Compound  Case  Method  Density of states within about 0.4 eV of the Fermi level [states/eV per atom]
L11 PtAg  Li dopant on an Ag site, dopant: Li, 25%  DFT (PBEsol)  0.417